Task: estimate the hybrid DFT (HSE06) result for P substituting for Se in CdInAlSe4 (I-4) (1 in 20) (remark: doubtful: it includes the strain energy of another functional's geometry).
Answer: substitution energy 2.09 eV

Task: estimate the PET-OMAD-S (machine-learned potential) result for a (10-10)-oriented trigonal RuIr surface (P-3m1, #164) (4.7 Å thick).
Answer: surface energy 2.91 J/m²

Q: What does DFT (r2SCAN) give for a (100)-oriented orthorhombic Ba<sub>2</sub>SrAg surface (Pnma, #62) (8.5 Å thick)?
A: The mean distance to the nearest neighbour is 3.367 Å, the distance between the film's outermost nuclei is 7.066 Å and the shortest distance between two atoms is 3.174 Å.

Task: estimate the r2SCAN+SOC result for a (110)-oriented cubic CaPtP surface (P2<sub>1</sub>3, #198) (8.7 Å thick).
Answer: density of states within about 0.2 eV of the Fermi level 0.318 states/eV per atom